Simulation summary

Ga on Si's site next to Zr on Si's site in alpha-quartz SiO2 [P3221] (net spin 1 μB at charge 0 and 0 μB at charge -1) was studied in HSE (remark: the pair isn't bound at some charges; such values missed their lab check), where its E_rel (q = 0, from the q = -1 geometry) equals 1.15 eV, its Huang-Rhys parameter for charge state 0, from the relaxed geometry of charge state -1 equals 38, its effective phonon energy at charge 0, 0/-1 configuration coordinate equals 23 meV, its E_rel (q = -1, from the q = 0 geometry) equals 1.63 eV, its Huang-Rhys parameter for charge state -1, from the relaxed geometry of charge state 0 equals 51 and its effective phonon energy at charge -1, 0/-1 configuration coordinate equals 27 meV. Within DD-r²SCAN, a B–vacancy defect pair (B_Si–V_N) in β-silicon nitride [P6_3/m, hexagonal] (N site, CN = 3 (Si), d_avg = 1.73 Å, M = 1 μB (q = +1), 0 μB (q = 0)) (remark: one charge is never the lowest (negative U); such values missed their lab check) is found to have an E_rel (q = +1, from the q = 0 geometry) of 1.48 eV, a Huang-Rhys parameter for charge state +1, from the relaxed geometry of charge state 0 of 38, an effective phonon energy at charge +1, +1/0 configuration coordinate of 35 meV, an E_rel (q = 0, from the q = +1 geometry) of 1.78 eV, a Huang-Rhys parameter for charge state 0, from the relaxed geometry of charge state +1 of 35 and an effective phonon energy at charge 0, +1/0 configuration coordinate of 47 meV. Within HISS, a N–Sn defect pair (N_Si–Sn_Si) in c-silicon (total magnetization (μB): 0 for q = +1, 1 for q = 0) (remark: such values missed their lab check) is found to have an E_rel (q = +1, from the q = 0 geometry) of 0.42 eV, a Huang-Rhys parameter for charge state +1, from the relaxed geometry of charge state 0 of 16, an effective phonon energy at charge +1, +1/0 configuration coordinate of 26 meV, an E_rel (q = 0, from the q = +1 geometry) of 0.23 eV, a Huang-Rhys parameter for charge state 0, from the relaxed geometry of charge state +1 of 12 and an effective phonon energy at charge 0, +1/0 configuration coordinate of 19 meV. A Ta–H defect pair (Ta_Hf–H_i) in baddeleyite-type hafnia (total magnetization (μB): 0 for q = 0, 1 for q = -1) was studied in r²SCAN (remark: from an extrapolated curve; such values missed their lab check), where its E_rel (q = -1, from the q = 0 geometry) equals 0.68 eV and its Huang-Rhys parameter for charge state -1, from the relaxed geometry of charge state 0 equals 14. A N–vacancy defect pair (N_O–V_Ga) in beta-gallium(III) oxide [C2/m, monoclinic] (Ga site: 4-fold O coordination, mean distance 1.84 Å, O site: 3-fold Ga coordination, mean distance 1.87 Å, net moment 0 μB (q = -2) and 1 μB (q = -3)) was studied in HISS (remark: one charge is never the lowest (negative U); a lower electronic state was found; the pair isn't bound at some charges; from an extrapolated curve; such values missed their lab check), where its E_rel (q = -3, from the q = -2 geometry) equals 4.94 eV. Within DD-r²SCAN, a C-on-Al substitution (C_Al) in wurtzite aluminum nitride [P6_3mc, hexagonal] (N↑ − N↓ equivalent to 1 μB at q = -2 and 0 μB at q = -3, higher-lying local minimum at q = -3) (remark: it has rearranged away from the named sites; one charge is never the lowest (negative U); such values missed their lab check) is found to have an E_rel (q = -2, from the q = -3 geometry) of 1.33 eV and an E_rel (q = -3, from the q = -2 geometry) of 2.07 eV. Within DD-r²SCAN, a vanadium-on-Y substitution in cubic yttria (Y site, CN = 6 (O), d_avg = 2.28 Å, M = 1 μB (q = +3), 0 μB (q = +2)) (remark: such values missed their lab check) is found to have an E_rel (q = +3, from the q = +2 geometry) of 1.35 eV, a Huang-Rhys parameter for charge state +3, from the relaxed geometry of charge state +2 of 38, an effective phonon energy at charge +3, +3/+2 configuration coordinate of 31 meV, an E_rel (q = +2, from the q = +3 geometry) of 1.43 eV, a Huang-Rhys parameter for charge state +2, from the relaxed geometry of charge state +3 of 40 and an effective phonon energy at charge +2, +3/+2 configuration coordinate of 31 meV. Within HSE, a native Al interstitial (Al_i) in α-aluminum oxide (N↑ − N↓ equivalent to 0 μB at q = -1 and 1 μB at q = -2, higher-lying local minimum at q = -1) (remark: a lower electronic state was found; such values missed their lab check) is found to have an E_rel (q = -1, from the q = -2 geometry) of 1.78 eV, a Huang-Rhys parameter for charge state -1, from the relaxed geometry of charge state -2 of 38, an effective phonon energy at charge -1, -1/-2 configuration coordinate of 41 meV, an effective phonon energy at charge -2, -1/-2 configuration coordinate of 51 meV and a photoluminescence linewidth at 0 K for recombination of a valence-band hole with the defect in charge state -2 of 0.60 eV.